First-principles data

SrPb2SnTe3S (Pm), on the lattice of CaPb2SnTe3S; mTASK; hole mass (harmonic mean over directions) 0.139 m_e
Cs2NpI6 (Fm-3m); sX-LDA (remark: doubtful); hole mass (harmonic mean over directions) 0.903 m_e
ordered Sr2AsCl0.5Br0.5 (P1); r²SCAN; hole mass (harmonic mean over directions) 0.709 m_e; energy relative to the P2/m order -0.498 meV/atom
Hf3SSe5 (P31m); r²SCAN+D3(BJ); hole mass (harmonic mean over directions) 0.349 m_e; shear modulus (Hill average) 24.86 GPa; Young's modulus (Hill average) 60.34 GPa; elastic constant C11 130.9 GPa; elastic constant C12 25.55 GPa
C9H5N (P-1), 4 GPa; r²SCAN+D3(BJ) (remark: doubtful); hole mass (harmonic mean over directions) 2.186 m_e
CaC2-III; GGA-PBEsol (remark: doubtful); hole mass (harmonic mean over directions) 2.312 m_e
Br1 Ir1 Te1 (P3m1); HSE (remark: doubtful); hole mass (harmonic mean over directions) 0.860 m_e
ullmannite-type IrBiSe, under uniaxial strain of -1.6% in the [111] direction; r²SCAN; hole mass (harmonic mean over directions) 0.348 m_e; energy relative to the unstrained cell 2.919 meV/atom; uniaxial stress, positive in tension -2.724 GPa
As2 Ba3 O1 Zn1 (P4/mmm), 0.5 GPa; LDA; hole mass (harmonic mean over directions) 0.254 m_e
Cl2 O1 (I41/amd), 2 GPa; r²SCAN+D3(BJ) (remark: doubtful); hole mass (harmonic mean over directions) 1.710 m_e
α-CdP2, 2 GPa; vdW-DF-cx; hole mass (harmonic mean over directions) 0.528 m_e
Bi1 F1 O1 (R-3m); rVV10; hole mass (harmonic mean over directions) 1.657 m_e
ordered Mg0.25Zn0.75Se (P-43m); TASK; hole mass (harmonic mean over directions) 0.413 m_e
S2 Zr1 (Fd-3m); GGA-PBEsol (remark: doubtful: the gap is so narrow that the bands may be inverted); hole mass (harmonic mean over directions) 0.368 m_e
Mg2C3 (Pnnm), at 3 GPa; HSE (remark: doubtful); hole mass (harmonic mean over directions) 1.167 m_e
ordered Sc0.6In0.2Al0.2N (R3m), +0.75% equibiaxial strain in (10-10); GGA-PBEsol; hole mass (harmonic mean over directions) 0.624 m_e; energy relative to the unstrained cell 1.557 meV/atom; mean in-plane stress, positive in tension 3.224 GPa
As1 In1 S1 Se2 (P3m1); optB88-vdW (remark: doubtful); hole mass (harmonic mean over directions) 0.603 m_e
F6 Sb1 Tl3 (R3); r²SCAN; hole mass (harmonic mean over directions) 1.877 m_e
ordered CuZn0.5Cd0.5GaS3 (P1), -2.4% equibiaxial strain in (001); r²SCAN; hole mass (harmonic mean over directions) 0.544 m_e; energy relative to the unstrained cell 11.33 meV/atom; mean in-plane stress, positive in tension -3.902 GPa
Cl2 Rb1 (I4/mmm), +3% biaxial strain in (110), no Poisson relaxation; r²SCAN+D3(BJ); hole mass (harmonic mean over directions) 1.260 m_e; energy relative to the unstrained cell 5.039 meV/atom; mean in-plane stress, positive in tension 0.728 GPa
In3Ga2P4As (I-4m2); r²SCAN; hole mass (harmonic mean over directions) 0.169 m_e
chalcopyrite AgGaS2; GGA-PBEsol; hole mass (harmonic mean over directions) 0.329 m_e; median energy of the optical transitions 4.895 eV
CdZnTe2 (P-4m2); GGA-PBEsol; hole mass (harmonic mean over directions) 0.158 m_e; median energy of the optical transitions 4.109 eV
Al6 As3 Ga1 Sb4 (R3m); BEEF-vdW; hole mass (harmonic mean over directions) 0.183 m_e